Calculated properties

m-ZrO2, F–F defect pair (FO–FO), charge +1, spin 1/2, on the O site with 3 Zr at a mean 2.09 Å and the O site with 3 Zr at a mean 2.09 Å, about C1 symmetry, nucleus: F with 3 Zr at 2.20 to 2.29 Å and 1 O at 2.49 Å, part of the defect, 2.21 Å from the atom with the most spin | HSE06 hybrid DFT (remark: in a test radical the isotropic part was over 25% off the all-electron value) | isotropic ¹⁹F hyperfine coupling constant -3.18 MHz | ¹⁹F dipolar hyperfine coupling T (A∥ = A_iso + 2T) 8.41 MHz
GaAs (#216), ordered alloy formed by replacing 1 out of every 8 As atoms with C, neutral Ga8As7C supercell, space group F-43m | r2SCAN meta-GGA (remark: good to about 1 Å³) | ΔV per C atom vs. the undoped host -26.3 Å^3
HfB2 (#191), Os incorporated on the B sublattice (OsB) | optB86b-vdW on r2SCAN geometries (remark: not checked against measurements; may not be converged with the cell's size) | Os impurity formation energy, referenced to bulk Os and bulk B 6.90 eV
TMS-functionalized α-cristobalite SiO2(101) with 2.4 O-TMS and 2.4 OH per nm², O atom (in a molecule with no bond to the surface; bonded to C and Si; one of 3 alike) of intact adsorbed Si(nPr)(OMe)3, coverage 0.61 × 10¹⁴ cm⁻² | r2SCAN ΔSCF on r2SCAN+rVV10 geometries (remark: its lab check passed, but had no case like this; one of several forms of this termination) | BE(O 1s) relative to E_vac of the surface prior to adsorption (single-line experimental calibration) 537.38 eV | O 1s core-level shift with respect to the substrate line 0.11 eV | initial-state term of ΔEB(O 1s) relative to the substrate line 0.08 eV | screening component of the substrate-referenced oxygen 1s binding-energy shift 0.03 eV
AlSc (#221), V_Al–S complex, 1 Al and 4 Sc around the sulfur atom | r2SCAN meta-GGA | smallest ħω of the three localized S modes in a rigid host lattice 28 meV | second-lowest of the three local vibrational mode energies of S (host atoms fixed) 42 meV | highest vibrational mode energy ħω of S (host atoms fixed) 42 meV
gaseous InBr3(C2H4)⁻, doublet, in loosely held pieces, anion of: tribromo(ethylene)indium | ωB97X-D3(BJ) | zero-point energy 1.471 eV
gaseous SiF2(OH), name: difluoro(hydroxo)silicon | G0W0@ωB97X-D3(BJ)//ωB97X-D3(BJ) (remark: not checked against measurements) | binding energy of occupied level 13 counted down from the HOMO, degenerate levels counted once 37.6 eV | binding energy of occupied level 14 counted down from the HOMO, degenerate levels counted once 38.1 eV
a shorted capacitor of polar (Pca21) Hf0.5Zr0.5O2 (001) between W(110) electrodes, 8 cation planes thick, ordered alloy, bcc W strained to fit the film, abrupt single-domain model, polarization counted from cubic fluorite, with Ta in place of all the outermost cations and 1/2 O added for each outermost cation at its top interface, polarized away from the top interface | TASK on r2SCAN+rVV10 geometries (remark: not checked against measurements) | out-of-plane electric field Ez inside the film (negative if antiparallel to P) -0.1 MV/cm
aminated monoclinic HfO2(001) (bridging NH2: 3.8 nm⁻², bridging OH: 3.8 nm⁻²), surface Hf atom (bonded to 6 O, and to F of the adsorbate; 1.6 Å below the adsorbate-free surface's top heavy atom) beside reacted HF (split into F (on Hf) and H (on N)), coverage 0.95 × 10¹⁴ cm⁻² | HSE06 ΔSCF on r2SCAN+rVV10 geometries (remark: its lab check passed, but had no case like this; the surface is metastable, as it has a lower form; other products may be lower; less sure for a transition metal in a compound) | Hf 4f7/2 core-level shift with respect to the substrate line 0.26 eV
post-reaction complex for the gas-phase ligand metathesis TiH2F2 + SiH4 → TiH3F + SiH3F, spin singlet | ωB97X-D3(BJ) | Si–F separation for the bond created by the reaction 1.61 Å | bond order (Mayer) of the Si–F bond formed on going from reactants to products 1.09
surface reaction RuF5* + AlCl2* ⟶ RuF4* + AlCl2F* on the Al/Ru-terminated RuAl(110) slab | r2SCAN+rVV10//rev-vdW-DF2 (remark: this method puts whole depositions too far uphill; the energy of spin polarization is rev-vdW-DF2's; the slab's lower magnetic state isn't used) | reaction energy with each species adsorbed separately -1.75 eV
glassy InGaZnO4, reaction Ga-O + H2O → Ga-OH + H-O of one molecule with one Ga-O bond, reaction at Ga in 4-fold O coordination, cleaving a representative 1.84 Å bond to O that is linked to 2 Ga and 1 Zn at 118° and 122° to the cleaved bond | r2SCAN+rVV10 (remark: this method missed its lab check on reaction energies; a learned potential made the glass; other bonds change too; the search is unsure in glasses with a metal; the attacked bond doesn't fully break; includes a lasting rearrangement of the glass) | reaction free energy (25 °C, 1 bar of each gas) 1.17 eV | reaction free energy (400 °C, 1 bar of each gas) 1.84 eV | reaction free energy (900 °C, 1 bar of each gas) 2.69 eV
the reaction H2O2* → 2 OH* on Ir(111) precovered with 2.9 CH2CHCH2 per nm², 1.03 nm² cell | harmonic transition-state theory on RPBE//rev-vdW-DF2 (remark: any barrier to entering the layer is left out) | log10 of the reactive sticking coefficient at 300 °C, neglecting site blocking by the layer -7.0
4H-SiC, Se incorporated on the C sublattice (SeC), 4H, hexagonal carbon site, neutral charge state | r2SCAN + T-matrix (remark: not checked against measurements) | lowest resonance frequency of phonon scattering from scattering phase shifts, sharp and broad resonances alike 5.4 THz
adsorbate-free β-Ga2O3(010), O atom (bonded to Mo) of intact adsorbed MoO2Cl2, coverage 0.73 × 10¹⁴ cm⁻² | HSE06 ΔSCF on r2SCAN+rVV10 geometries (remark: not checked against measurements; the surface is metastable, as it has a lower form; at best metastable, as a reacted form is lower; less sure, as electrons probably drifted into a level that the hole pulls down) | chemical shift ΔEb of the oxygen 1s binding energy relative to oxygen bonded to molybdenum in MoO2Cl2 vapour -1.35 eV
zinc-blende GaP (F-43m), N on P's site next to a vacancy of Ga, charge -1, spin 1, about C3v symmetry | PBEsol on HSE06 geometries | integrated spin density summed over all Ga sites 0.23 electrons | integrated spin density summed over all N sites 0.01 electrons | integrated spin density summed over all P sites 1.76 electrons
Ni(acac)2 adsorbed on Al/Ni-terminated NiAl(110) precovered with 7.3 CH3 per nm², 1.64 nm² cell, acac: acetylacetonate | r2SCAN+rVV10//rev-vdW-DF2 (remark: a rough estimate, and no saddle) | energy barrier for the molecule to penetrate the adlayer, relative to the gas phase -0.02 eV
Ta (#229), vacancy-mediated migration of Y, substitutional on the Ta site, paired with V_Ta | r2SCAN meta-GGA (remark: not checked against measurements; may not be converged with the cell's size) | Eb(solute–vacancy), with Eb > 0 for attraction 1.13 eV
bare anatase TiO2(101), surface Ti atom (bonded to 5 O, and to O of the adsorbate; 0.8 Å below the adsorbate-free surface's top heavy atom) beside intact adsorbed CoCp(CO)2, coverage 0.86 per nm² | r2SCAN on r2SCAN+rVV10 geometries | ground-state partial charge on Ti from Bader analysis 2.28 e
w-AlN, Ge–Sc defect pair (GeAl–ScAl), charge 0, spin 1/2, about C1 symmetry, nucleus: Ge with 4 N at 1.89 to 1.97 Å, part of the defect and with the most spin | DD-PBE0 on HSE06 geometries (remark: this charge is never the stable one) | ⁷³Ge NQCC (eQV_zz/h) -16.5 MHz | ∫(ρ↑ − ρ↓) dV over the atom's Voronoi cell 0.238 electrons
V_As near the interface of coherently strained In0.5Ga0.5As on InP(001), 9.6 Å deep in In0.5Ga0.5As from interface 2, site coordinated by 2 Ga and 2 In | HSE06 hybrid DFT (remark: one site in one model; the defect moves or rebonds away from this site; not converged with the cell's size; this method missed its lab check) | effective U for charge state -2 -0.20 eV
rhombohedral perovskite AlLaO3, Mg–N defect pair (MgAl–NO), charge +2, atom: Mg with 5 O at 1.93 to 1.99 Å, part of the defect | r2SCAN meta-GGA | ground-state q_Bader(Mg) 1.65 e
α-PbO2-type (TiO2)_16 cell with Mg occupying 1 and Sb occupying 2 of the Ti positions, fully optimized lattice, most stable atomic arrangement found | r2SCAN+rVV10 (remark: this method missed its lab check; the rutile cell can't hold a distortion that may lower it; these methods wrongly put other TiO2 phases below rutile; the α-PbO2-type cell's phonons weren't tested) | energy with the rutile phase taken as zero -10.4 meV per formula unit
a single Ta adatom at a close-packed step of Pt(100) | DFT (PBEsol) (remark: the same calculation in r2SCAN+rVV10 missed its lab check on metal adatoms; the adatom is metastable, as it's lower once it enters or rearranges the surface) | Ead at the lower side of the step edge (isolated-atom reference, negative = stable) -10.508 eV